Within HSE06-D3(BJ)//r²SCAN+rVV10, the etch step (*NH)(*O)2SiF + HF(g) + H2O(g) → (*NH)(*O)SiF2 + *OH + H2O(g) (HF breaking the Si-O back bond, with H2O as the proton's relay; NH in place of one of the site's O neighbours) on hydroxylated (101) face of α-cristobalite (SiO2) bearing 4.9 Q³ silanols per nm² (simulation box with 1.63 nm² in-plane area) (remark: not checked against measurements; a better way to the gas may need less) is found to have an E_des of the gaseous product of 0.69 eV.
The reaction Si-H* + Hf(MeCp)2Me(OMe) → Si-Hf(MeCp)2(OMe)* + CH4 (ligand exchange on a hydrogen-ended surface) on Si(100)-(2×1), with one H on each dimer atom (1.18 nm² cell) was studied in rev-vdW-DF2//r²SCAN+rVV10 (remark: not checked against measurements; includes a rearrangement after desorption), where its energy required to desorb the gaseous product equals -0.49 eV.